Simulation summary

## an intermediate of the gas-phase addition OsO4 + BCl3 → OsO3(BCl2O)Cl, singlet, with both the old and the new bonds
ωB97M-V//ωB97X-D3(BJ) results
remark: not checked against measurements
enthalpy at 298 K with respect to the infinitely separated reactants: 30.2 kJ mol⁻¹

## an intermediate of the gas-phase ligand exchange HfCl4 + BBr3 → HfBrCl3 + BBr2Cl, singlet, with both the old and the new bonds
PBE0-D3(BJ)//ωB97X-D3(BJ) results
remark: not checked against measurements
enthalpy at 298 K with respect to the infinitely separated reactants: -24.7 kJ mol⁻¹

## product complex of the gas-phase ligand exchange Ta(N(CH3)2)5 + Si2H6 → TaH(N(CH3)2)4 + CH3N(CH3)SiH2SiH3, spin-zero state
r2SCAN-D4//ωB97X-D3(BJ) results
remark: not checked against measurements
enthalpy at 298 K with respect to the infinitely separated reactants: 9.8 kJ mol⁻¹

## the reactant complex of the gas-phase silylation ReCl5 + Si2H6 → Re(SiH3)Cl4 + SiH3Cl, triplet
PBE0-D3(BJ)//ωB97X-D3(BJ) (ωB97X-V for some structures) results
remark: not checked against measurements; strong spin-orbit coupling is left out
enthalpy at 298 K with respect to the infinitely separated reactants: -15.0 kJ mol⁻¹

## reactant complex of the gas-phase silylation Ru(Me-amd)2(CO)2 + SiH2Cl2 → Ru(Me-amd)(SiHCl2)(CO)2 + HMe-amd, singlet; HMe-amd: N,N'-dimethylacetamidine, Me-amd: N,N'-dimethylacetamidinate
PBE0-D3(BJ)//ωB97X-D3(BJ) results
remark: not checked against measurements
enthalpy at 298 K with respect to the infinitely separated reactants: -17.8 kJ mol⁻¹

## reactant complex of the gas-phase abstraction MoH2(EtCp)2 + NH2 → MoH(EtCp)2 + NH3, total electron spin 1/2
r2SCAN-D4//ωB97X-D3(BJ) results
remark: not checked against measurements
enthalpy at 298 K with respect to the infinitely separated reactants: -13.5 kJ mol⁻¹

## pre-reactive complex for the protonolysis reaction BBr3 + CH3CH2OH → BBr2OCH2CH3 + HBr in the gas phase, spin-zero state
ωB97M-V//ωB97X-D3(BJ) results
remark: not checked against measurements
enthalpy at 298 K with respect to the infinitely separated reactants: -66.3 kJ mol⁻¹

## gas-phase complex formed between YCl3 and HN(CH3)2 before protolysis releases HCl and leaves Y(N(CH3)2)Cl2, spin-zero state
PW6B95-D3(BJ)//ωB97X-D3(BJ) results
remark: not checked against measurements
enthalpy at 298 K with respect to the infinitely separated reactants: -158.0 kJ mol⁻¹

## reactant complex of the gas-phase oxygen transfer Ir(hfac)(CO) + N2O → IrO(hfac)(CO) + N2, singlet; hfac: hexafluoroacetylacetonate
PBE0-D3(BJ)//ωB97X-D3(BJ) results
remark: not checked against measurements; strong spin-orbit coupling is left out
enthalpy at 298 K with respect to the infinitely separated reactants: -150.1 kJ mol⁻¹

## the reactant complex of the gas-phase abstraction Ru(CH3)Cp(CO)2 + O → Ru(CH2)Cp(CO)2 + OH, triplet
PBE0-D3(BJ)//ωB97X-D3(BJ) results
remark: not checked against measurements
enthalpy at 298 K with respect to the infinitely separated reactants: -22.8 kJ mol⁻¹

## reactant complex of the gas-phase abstraction CuCl + GeH3 → Cu + GeH3Cl, total electron spin 1/2
r2SCAN-D4//ωB97X-D3(BJ) results
remark: not checked against measurements
enthalpy at 298 K with respect to the infinitely separated reactants: -163.9 kJ mol⁻¹

## intermediate of the gas-phase protolysis Co(EtCp)2 + HI → Co(EtCp)I + EtCpH, doublet, whose only reacting bonds are the old Co-C and the new H-C; EtCpH: 1-ethylcyclopentadiene
ωB97M-V//ωB97X-D3(BJ) results
remark: not checked against measurements
enthalpy at 298 K with respect to the infinitely separated reactants: 43.4 kJ mol⁻¹